{"formula": "amorphous Si3N4 with 4.3 NH2 and 4.3 NH per nm²", "case": "reaction N-H* + SiMe3(NMe2) → N-SiMe3* + HNMe2 (first ligand exchange), 1.16 nm² cell", "xc": "RPBE//r2SCAN+rVV10", "remark": "not checked against measurements; its edge-sharing tetrahedra may be unusually reactive; one patch of a glass that a learned potential made", "reaction energy (from the separated reactants to the separated products) [eV]": 0.05, "reaction energy (from the separated reactants to the adsorbed products, before desorption) [eV]": 0.38, "desorption energy of the gaseous product [eV]": -0.33}